[r2SCAN on HSE06 geometries] GaN (gallium mononitride), Si-on-Ga substitution paired with a Ga vacancy (Si_Ga–V_Ga), charge +1, spin 3/2, about C1 symmetry, nucleus: Ga with 4 N at 1.93 to 1.94 Å, 1.94 Å from the atom with the most spin (remark: a state with opposed spins is lower; the ground state is unsure): quadrupole coupling eQVzz/h of ⁶⁹Ga = 9.81 MHz, net spin on the atom (in its Voronoi cell) = -0.004 electrons
[DD-PBE0 on HSE06 geometries] monoclinic gallium sesquioxide, Zn-on-Ga substitution (Zn_Ga), charge 0, spin 1/2, on the Ga site with 4 O at a mean 1.84 Å, about Cs symmetry, nucleus: Ga with 6 O at 1.92 to 2.08 Å, 2.05 Å from the atom with the most spin, mean of 2 alike: quadrupole coupling eQVzz/h of ⁶⁹Ga = 14.5 MHz, net spin on the atom (in its Voronoi cell) = -0.006 electrons